1. olivine-type beryllium aluminate, start: r²SCAN, carriers: holes: G0W0 from r2SCAN minimum directional hole effective mass (G₀W₀) 0.78 m₀, hole mass mh at the G_0W_0 level (max. over directions) 3.52 m₀, assured G0W0 hole DOS effective mass 2.15 m₀, G₀W₀ valence-band complexity factor 1.6, assured Nv*K* for holes from single-shot GW 1.6
2. La4Ir6O19 in I23, no. 197: PBEsol ΔHf -1.78 eV/atom
3. Ta2V4O9 in R-3, no. 148: r2SCAN+U density ρ 7.17 g/cm^3
4. BiCu2O4 in I-4, no. 82: r2SCAN+U largest atom-resolved magnetic moment 0.61 μ_B, saturation magnetization 0.00 T, ferromagnetic stabilization energy relative to the lowest competing magnetic order -13.7 meV per magnetic atom
5. Ta2Ni4Ir in C2/m: r²SCAN total magnetic moment per atom 0.00 μ_B/atom
6. TiNb2 in P-3m1, no. 164, NM calculation: r2SCAN+rVV10 density ρ 7.37 g/cm^3, cohesive energy per atom 6.11 eV/atom, N(EF) 1.838 per eV per atom
7. inverse spinel magnesium orthostannate in Imma, no. 74: r²SCAN ΔHf -2.50 eV/atom
8. MgCd2ZnAs4 in P21, no. 4, temperature: 600, bands: hse06, carriers: electrons, doping: 19: AMSET without the carriers' screening of phonons (r2SCAN's bands fitted to HSE06's, with spin-orbit coupling) electron mobility at 600 K (AMSET) 106 cm²/(V s), AMSET-calculated n-type mobility at 600 K along the axis with the second-highest mobility 107 cm²/(V s), POP share of the total electron scattering rate at 600 K (pure crystal) 96 %, inverse electron lifetime due to polar phonons in the impurity-free crystal at 600 K 55.1 per ps, electron drift mobility μ computed using AMSET at a carrier density of 10¹⁹ cm⁻³ and 600 K 93 cm²/(V s), electrical conductivity σ calculated with AMSET for 10¹⁹ cm⁻³ electron doping at 600 K 149 S/cm